TaNi₅Pt₆ in Cmmm | r2SCAN | states at Fermi level with spin-orbit coupling: 0.82 per eV per atom | cohesive energy with spin-orbit coupling: 5.42 eV/atom
Li₂AmN₂ in P3̄m1 | r2SCAN | states at Fermi level with spin-orbit coupling: 0.21 per eV per atom
IrPt₄Zn₅ in P4/mmm | r2SCAN | states at Fermi level with spin-orbit coupling: 0.28 per eV per atom | cohesive energy with spin-orbit coupling: 3.94 eV/atom
SrLaPt8B2 in P6/mmm | r2SCAN | states at Fermi level with spin-orbit coupling: 0.35 per eV per atom
SrPt2Ge in Pnma | r2SCAN | states at Fermi level with spin-orbit coupling: 0.37 per eV per atom
BaAuAl3 in Cmcm | r2SCAN | states at Fermi level with spin-orbit coupling: 0.36 per eV per atom
Bi2InTe4 in R-3m | r2SCAN+rVV10 | states at Fermi level with spin-orbit coupling: 0.60 per eV per atom
NbVTe₄ in P2/m | r2SCAN+rVV10 | states at Fermi level with spin-orbit coupling: 0.30 per eV per atom
PtZn₄ in I4/m | r2SCAN | states at Fermi level with spin-orbit coupling: 0.22 per eV per atom | cohesive energy with spin-orbit coupling: 2.54 eV/atom
Ca2Pt2Sn3 in C2/m | r2SCAN | states at Fermi level with spin-orbit coupling: 0.41 per eV per atom
La₆CoIrAu₂ in P2₁/c | r2SCAN | states at Fermi level with spin-orbit coupling: 0.97 per eV per atom
Ba₃Pd₃Pt in C2/m | r2SCAN | states at Fermi level with spin-orbit coupling: 0.41 per eV per atom